First-principles data

An O atom (bonded to 1 Ga and 2 Zn; 3.49 Å from the defect) at an O vacancy (charge 0; the missing O was bonded to 1 Ga and 2 Zn; nearest metals Ga at 1.4 Å, Zn at 1.8 Å, Ga at 2.9 Å, Zn at 3.1 Å and Ga at 3.8 Å) in amorphous InGaZnO4 with a low mass density of 5.53 g cm⁻³ was studied in HSE06 on r²SCAN geometries (remark: such values missed their lab check; a learned potential made the glass), where its ¹⁷O NMR quadrupolar coupling parameter C_Q equals -5.67 MHz.
Within ωB97M-V//r²SCAN+rVV10, the reaction O-H* + Mo(cht)(CO)3 → O-Mo(CO)3(cht·H)* (Mo(cht)(CO)3 = tricarbonyl(cycloheptatriene)molybdenum) at a full inhibitor layer of butylphosphonic acid (bound by BuPO3H2 + OH* → PC4H10O3* + H2O; 3.4 per nm²) on amorphous SiO2 surface with an OH density of 4.1 nm⁻² (surface cell area 1.45 nm²) (remark: not checked against measurements; one patch of a glass that a learned potential made; the slab has a lower form) is found to have a reaction energy to the adsorbed products, relative to the separated reactants of 0.94 eV.